Calculated properties

1. MgZnO2 (Pmc2_1, no. 26), Rh_Mg, ordered phase of the alloy, optimal growth conditions for incorporation, chemical potentials of 0 eV (Rh) and -4.36 eV (Mg) relative to their elemental references: r²SCAN with HSE06 band edges (remark: the host itself is unstable; the chemical potentials are unsure; an unsure finite-size correction; not checked against measurements) defect formation energy of the +3 charge state for EF at the valence band edge -1.66 eV
2. a-In-Ga-O (In:Ga = 1:1) containing an O_i defect, site hosting a peroxide anion at net defect charge 0, cation–O distances 1.90 Å (Ga), 2.18 and 2.53 Å (both In) for one atom, 2.13 and 2.43 Å (both In) for the other: DFT (r2SCAN) (remark: a learned potential made the glass; not checked against measurements, and a related check on crystals missed; a single hole may be bound too weakly; one site in one model; a lower form of another sort isn't counted) correlation energy U including structural relaxation -0.34 eV
3. beta-gallium oxide (C2/m, no. 12), V_O–V_O complex, charge +1, spin 1/2, on the O site with 3 Ga at a mean 1.91 Å and the O site with 3 Ga at a mean 1.87 Å, about C1 symmetry, nucleus: Ga with 2 O at 1.90 to 1.92 Å and 1 Ga at 2.56 Å, with the most spin: DD-PBE0 on HSE06 geometries (remark: this charge is never the stable one; the isotropic part lacks core polarization) isotropic hf interaction constant a of ⁶⁹Ga 309 MHz, dipolar hyperfine coupling T(⁶⁹Ga) (A∥ = A_iso + 2T) 67.8 MHz
4. decomposition of adsorbed CH3NH2 to adsorbed CH3 and adsorbed NH2 on Si/Ti-terminated Ti5Si3(0001): RPBE//rev-vdW-DF2 (remark: not checked against measurements; the program warned about an electronic state) surface reaction energy ΔE, each adsorbate in its own cell -1.41 eV
5. a shorted capacitor of polar (Pca21) Hf0.5Zr0.5O2 (001) between Mo(110) electrodes, 8 cation planes thick, ordered alloy, bcc Mo strained to fit the film, abrupt single-domain model, polarization counted from cubic fluorite, with Pt in place of the metal of the electrode's first plane at its top interface, polarized toward the top interface: r²SCAN+rVV10 (remark: the same calculation in HSE06 missed its lab check; an electrode reconstructed) n-type SBH (polarization away from the interface) 1.85 eV, n-type Schottky barrier with polarisation pointing towards the interface 3.22 eV, p-type SBH (polarization away from the interface) 2.81 eV, Φp (P pointing toward the interface) 1.44 eV
6. Si30B8O72 model of borosilicate glass with four B for every 15 Si, reaction B-O + HCl → B-Cl + H-O of one molecule with one B-O bond, single representative site, bond length 1.37 Å, bond angle 131° at the leaving O, nearest neighbors 3 O for the attacked B and 1 B and 1 Si for the leaving O: r²SCAN+rVV10 (remark: this method missed its lab check on reaction energies; the glass is a bond-switching model) net reaction energy E_rxn (reference: molecule in vacuum and empty glass matrix, negative values favorable) 0.49 eV
7. the aqueous equilibrium [Pt(C3H4N2)(H2O)3]²⁺ + C3H4N2 ⇌ [Pt(C3H4N2)2(H2O)2]²⁺ + H2O, ligand, in any protonation state: imidazole: PBE0-D3(BJ)/SMD//B3LYP-D4 with 12 explicit outer waters (remark: the same calculation in ωB97M-V/SMD missed its lab check; the method's mean absolute error on like measurements is 3.3 log units) common logarithm of the equilibrium binding constant at 25 °C 15.0
8. otherwise H-passivated Si(001)-(2×1) surface, band of the antisymmetric Si-H stretch of SiH3 bonded to C (mixed with the antisymmetric Si-H stretch of SiH3 bonded to Si; one mode per cell) at the reacting site after the step Si2H6(g) → SiH3* + SiH3* (at the two atoms of one dimer (bare Si and bare C)), supercell cross-section 2.4 nm²: DFT (PBEsol) (remark: not checked against measurements; the product may have lower forms; rough, from few k-points) IR intensity per cell summed over both in-plane directions 220 km/mol
9. solid MgF2 (P42/mnm), etch reaction MgF2(s) + 2 C2H6(g) → Mg(C2H5)2(g) + 2 HF(g): ωB97M-V//r²SCAN+rVV10 (remark: only r2SCAN+rVV10 has a lab check's verdict) total reaction energy per atom removed 8.65 eV
10. In-Zn-O in the amorphous phase (In:Zn at. ratio 5:1), O atom (bonded to 4 In; 3.58 Å from the defect) at interstitial H (charge -1; as a hydroxyl; nearest metals In at 2.6 Å, In at 3.0 Å, In at 3.0 Å, In at 3.3 Å and In at 3.3 Å): LAK on r²SCAN geometries (remark: such values missed their lab check; a learned potential made the glass; the structure isn't a minimum in HSE06; it may ionize in a larger cell; metals trap two of the electrons, and in HSE06 such forms are almost never as stable as charge +1; includes a lasting rearrangement of the glass) ¹⁷O quadrupole coupling constant (C_Q) 1.85 MHz
11. non-crystalline In–Ga–Zn oxide with [In]:[Ga]:[Zn] = 5:1:6, Zn atom (neighbours O at 1.86, 1.88 and 1.94 Å; nearest metal In at 2.97 Å; 4.1 Å from the defect) at an O vacancy holding one H (charge 0; as H on metal; the missing O was bonded to 1 In, 1 Ga and 1 Zn; nearest metals Ga at 2.0 Å, In at 2.1 Å, Zn at 2.5 Å, Zn at 3.3 Å and Zn at 3.7 Å): HSE06 on r²SCAN geometries (remark: a learned potential made the glass; it may ionize in a larger cell; this form is never the stable one in HSE06) s-channel spin population in the atom's projector augmented-wave sphere 0.005 electrons, p contribution to the atom's net spin in its projector augmented-wave (PAW) sphere 0.016 electrons, d contribution to the atomic spin moment inside the PAW sphere 0.014 electrons
12. elementary step HCl* → Cl* + H* over the silicon-terminated (112) facet of tetragonal WSi2 with fluorine preadsorbed at 12.1 atoms nm⁻², cell cross-section 1.24 nm^2: RPBE//rev-vdW-DF2 (remark: the layer has a lower arrangement that the search missed; the surface itself rearranges; the layer rearranges into a higher form than its reference, and a lower one may exist; the search may have missed a lower arrangement of the layer; may include a further rebuilding of the surface; the saddle is mainly another motion than the bond's breaking) apparent activation barrier, referenced to the gas-phase reactant 1.32 eV, transition-state energy relative to that on the clean surface, both referenced to the gas phase 1.02 eV
13. hydroxylated α-Al2O3(0001), with 15.3 bridging OH per nm², reaction O-H* + (O)2GaMe* → (O)3Ga* + CH4 (later ligand exchange; following O-H* + GaMe3 → O-GaMe2* + CH4 and then O-H* + O-GaMe2* → (O)2GaMe* + CH4; the grafted Ga is bonded to two O and one OH of the surface), 1.37 nm² cell: RPBE//r²SCAN+rVV10 (remark: r2SCAN+rVV10 missed its lab check on barriers) activation energy 1.69 eV, reverse barrier height measured from the adsorbed product state 1.38 eV
14. gas-phase ligand exchange Hf(N(CH3)2)3Cp + SiH2Cl2 → Hf(N(CH3)2)2CpCl + SiH2ClN(CH3)2: ωB97M-V//ωB97X-D3(BJ) Eckart tunneling correction factor for the highest transition state at 100 °C 1, Eckart tunneling correction factor for the highest transition state at 200 °C 1, Eckart tunneling correction factor for the highest transition state at 300 °C 1, Eckart tunneling correction factor for the highest transition state at 400 °C 1
15. clean AlSb(110), reaction Sb(CH3)3(g) → Sb(CH3)2* + CH3* (dissociative adsorption; Sb(CH3)2 goes to the Sb atom and CH3 to the Al atom) at two bonded surface atoms (bare Al and bare Sb), 1.61 nm² cell: HSE06-D3(BJ)//r²SCAN+rVV10 (remark: not checked against measurements) E_ads before reaction (negative = bound) -1.50 eV, E_rxn (product vs. separated reactants) -2.03 eV
16. Re adatom on a free-standing 1H-WSe2 monolayer with two neighbouring V_Se2 column vacancies, top and bottom Se missing in each: HSE06+rVV10 on r²SCAN+rVV10 geometries (remark: the same calculation in r2SCAN+rVV10 missed its lab check; at its deepest site the atom has taken the place of one W, which it pushed off) binding energy at the most stable site, relative to the free atom (positive = bound) 5.71 eV, energy of the lowest-energy site referenced to the adatom on the pristine sheet -5.16 eV
17. zinc oxide (ZnO), Cu_Zn–In_Zn complex, charge +1, spin 1/2, about C1 symmetry, nucleus: Zn with 4 O at 1.94 to 2.00 Å, 3.34 Å from the atom with the most spin: r²SCAN on HSE06 geometries (remark: the isotropic part lacks core polarization) isotropic hyperfine coupling constant of ⁶⁷Zn -2.87 MHz, b(⁶⁷Zn) (hyperfine convention A∥ = a + 2b) 0.27 MHz
18. monoclinic hafnium oxide (P2_1/c, no. 14), Ta_i, charge +3, atom: Ta with 7 O at 2.03 to 2.35 Å and 1 Hf at 2.52 Å, part of the defect: PBEsol ΔSCF on r²SCAN geometries (remark: such values missed their lab check, which had only other elements; the ground state's spin is unsure; the frozen core may make Ta's shifts 10 to 20% too large) Ta 4f XPS chemical shift vs. Ta on the Hf site (q = +1) -1.73 eV
19. c-indium oxide, Ga_In–Si_In complex, charge +1, on the In site with 6 O at 2.13 to 2.23 Å, atom: O with 1 Si at 1.69 Å and 3 In at 2.37 to 2.50 Å, 1.7 Å from the defect: DFT (r2SCAN) ground-state partial charge on oxygen from Bader analysis -1.50 e, Bader charge difference Δq of O (defective minus pristine crystal) -0.21 e
20. magnesium oxide (MgO), vanadium substitutional on magnesium, charge +2, spin 1/2, about D4h symmetry, nucleus: O with 6 Mg at 2.06 to 2.12 Å, 4.68 Å from the atom with the most spin, mean of 8 alike: hybrid DFT (HSE06) ¹⁷O principal hyperfine coupling constant (smallest in magnitude) -0.05 MHz, principal component of A(¹⁷O) with the second-largest magnitude -0.05 MHz, oxygen-17 hyperfine interaction tensor eigenvalue farthest from zero -0.58 MHz, core correction A1c to the ¹⁷O Fermi-contact hyperfine coupling 0.05 MHz
21. the reaction Rh(CO)2* → Rh(CO)* + CO* on Al/Rh-terminated RhAl(110) precovered with 5.9 Al(CH3) per nm², 1.01 nm² cell: harmonic transition-state theory on rev-vdW-DF2 (remark: this method missed its lab check on clean surfaces' barriers; the layer rearranges into a higher form than its reference, and a lower one may exist; the saddle has no imaginary mode on a rigid slab) log10 of the reverse reaction rate per site in s⁻¹ at unit coverages and 300 °C 2.6
22. gaseous SbMe2, name: dimethylantimony: binary-encounter-Bethe (BEB) theory on G0W0 levels//ωB97X-D3(BJ) (remark: not checked against measurements) electron-impact total ionization cross section (TICS) at 50 eV 11.7 Å², electron-impact total ionization cross section (TICS) at 70 eV 11.8 Å², electron-impact total ionization cross section (TICS) at 100 eV 11.0 Å², electron-impact total ionization cross section (TICS) at 200 eV 8.19 Å², electron-impact total ionization cross section (TICS) at 500 eV 4.58 Å², electron-impact total ionization cross section (TICS) at 1000 eV 2.72 Å²
23. non-crystalline In–Ga–Zn oxide with [In]:[Ga]:[Zn] = 1:1:4, Zn atom (bonded to 5 O at 1.91 to 2.19 Å), defect-free, melt-quenched sample 6: DFT (r2SCAN) (remark: such values missed their lab check; a learned potential made the glass; the sign means little, as η is near 1) ⁶⁷Zn quadrupole coupling constant (C_Q) 22.1 MHz, asymmetry parameter η of the electric field gradient tensor 0.92
24. isolated Cu adatom at the A-type step (square microfacet) of Os(0001): DFT (PBEsol) adsorption energy difference between the foot of the step and the terrace (step minus terrace, negative if the step is favored) -0.981 eV